DFT results

trigonal ScCuSe$_{2}$ (space group P-3m1)
functional: r2SCAN
lowest zone-centre optic mode frequency (negative when imaginary): 48.22 cm-1

MgCu2SnSSe3 (space group Cm)
functional: r2SCAN
lowest zone-centre optic mode frequency (negative when imaginary): 60.49 cm-1

tetragonal AuAlS$_{2}$ (space group I-42d)
functional: PBEsol
lowest zone-centre optic mode frequency (negative when imaginary): -29.78 cm-1

tetragonal ZrNi$_{2}$P$_{2}$ (space group I4/mmm), -1% (100) biaxial strain
functional: r2SCAN
lowest zone-centre optic mode frequency (negative when imaginary): 151.8 cm-1

rhombohedral ordered Ga$_{0.5}$Al$_{0.5}$P (space group R3m), +0.75% (0001) biaxial strain
functional: r2SCAN
lowest zone-centre optic mode frequency (negative when imaginary): 93.01 cm-1

FrTl2NbS4 (space group I-42m), -0.8% uniaxial strain along [110]
functional: PBEsol
lowest zone-centre optic mode frequency (negative when imaginary): 24.43 cm-1
average ε$_{∞}$: 5.838
polarization-averaged long-wavelength refractive index: 2.416

tetragonal Zr$_{2}$InZn (space group P4/mmm)
functional: PET-OMAD-S (machine-learned potential)
lowest zone-centre optic mode frequency (negative when imaginary): 100.2 cm-1

rhombohedral GaB$_{3}$N$_{3}$As (space group R3m)
functional: PBEsol
lowest zone-centre optic mode frequency (negative when imaginary): 91.75 cm-1

monoclinic W$_{2}$AlGaS$_{8}$ (space group Cm)
functional: PBEsol
lowest zone-centre optic mode frequency (negative when imaginary): 87.61 cm-1

SiSn (space group P63mc), -1% biaxial strain in the (0001) plane
functional: HSE06
lowest zone-centre optic mode frequency (negative when imaginary): 38.13 cm-1

orthorhombic AgSnSb$_{2}$ (space group Cmmm)
functional: HISS
lowest zone-centre optic mode frequency (negative when imaginary): -132.3 cm-1

hexagonal SrIn$_{5}$ (space group P6/mmm)
functional: LDA
lowest zone-centre optic mode frequency (negative when imaginary): 36.60 cm-1

AlB2-type niobium diboride, +3.6% [11-20]/[0001] shear strain
functional: r2SCAN
lowest zone-centre optic mode frequency (negative when imaginary): 405.3 cm-1

tetragonal Cd$_{2}$GeSiN$_{4}$ (space group I-4)
functional: r2SCAN+D3(BJ)-ATM
lowest zone-centre optic mode frequency (negative when imaginary): 123.5 cm-1
average ε$_{∞}$: 5.655
polarization-averaged long-wavelength refractive index: 2.378
optical birefringence (extraordinary minus ordinary): -0.048

tetragonal ZnInGaS$_{4}$ (space group I-4), at the lattice parameters of ZnInGaSe$_{4}$
functional: PBEsol
lowest zone-centre optic mode frequency (negative when imaginary): 88.94 cm-1
average ε$_{∞}$: 6.071
polarization-averaged long-wavelength refractive index: 2.464

CIN (space group R3m), at 1 GPa
functional: rVV10
lowest zone-centre optic mode frequency (negative when imaginary): 155.3 cm-1

PdSbAs (space group Pmn21)
functional: r2SCAN
lowest zone-centre optic mode frequency (negative when imaginary): 84.35 cm-1

orthorhombic Ba$_{6}$SrCa$_{2}$Zn$_{3}$ (space group Cmm2), +3% (001) biaxial strain
functional: r2SCAN
lowest zone-centre optic mode frequency (negative when imaginary): 29.30 cm-1

hexagonal SrMg$_{5}$ (space group P6/mmm)
functional: vdW-DF2
lowest zone-centre optic mode frequency (negative when imaginary): 59.67 cm-1

Cs3Li3P2 (space group R-3m)
functional: PBEsol
lowest zone-centre optic mode frequency (negative when imaginary): 36.43 cm-1
average ε$_{∞}$: 6.055
polarization-averaged long-wavelength refractive index: 2.461
optical birefringence (extraordinary minus ordinary): 0.035

orthorhombic Sr$_{2}$Ru$_{4}$Si$_{2}$AsP (space group Amm2), ε_[010] = -2%, uniaxial
functional: r2SCAN
lowest zone-centre optic mode frequency (negative when imaginary): 113.9 cm-1

ScAl2N3 (space group Imm2)
functional: PET-OMAD-S (machine-learned potential)
lowest zone-centre optic mode frequency (negative when imaginary): 204.1 cm-1

rhombohedral indium monoselenide, ε_[1-100] = -2%, uniaxial
functional: r2SCAN+D3(BJ)
lowest zone-centre optic mode frequency (negative when imaginary): 39.92 cm-1

rhombohedral In$_{3}$Al$_{2}$N$_{2}$Sb$_{3}$ (space group R3m)
functional: MACE-MPA-0 (machine-learned potential)
lowest zone-centre optic mode frequency (negative when imaginary): 26.26 cm-1

rhombohedral ordered Ba$_{0.5}$Ca$_{0.5}$F (space group R-3m)
functional: SevenNet-l3i5+D3(BJ) (machine-learned potential)
lowest zone-centre optic mode frequency (negative when imaginary): 89.35 cm-1

cubic Ni$_{3}$In (space group Pm-3m), ε_[001] = -2.4%, uniaxial
functional: HSE06
lowest zone-centre optic mode frequency (negative when imaginary): 143.6 cm-1

rhombohedral GST124 (space group R3m), +2.25% [1-100]/[0001] shear strain
functional: rVV10
lowest zone-centre optic mode frequency (negative when imaginary): 31.00 cm-1

rhombohedral Cd$_{3}$HgS$_{3}$Se (space group R3m)
functional: LDA
lowest zone-centre optic mode frequency (negative when imaginary): 33.00 cm-1

Sn2PbSi5 (space group P-42m)
functional: HSE06
lowest zone-centre optic mode frequency (negative when imaginary): 61.21 cm-1

orthorhombic Sr$_{2}$CuGa$_{3}$ (space group Pmm2)
functional: PBEsol
lowest zone-centre optic mode frequency (negative when imaginary): 82.36 cm-1
electron-phonon coupling constant λ: 0.619
electron mean free path at room temperature: 4.218 nm

rhombohedral Ba$_{2}$La$_{4}$SO$_{7}$ (space group R3m)
functional: PBEsol
lowest zone-centre optic mode frequency (negative when imaginary): 48.86 cm-1

tetragonal ordered In$_{0.4}$Al$_{0.6}$As (space group I-4m2)
functional: PET-MAD-S 1.6 (machine-learned potential)
lowest zone-centre optic mode frequency (negative when imaginary): 49.67 cm-1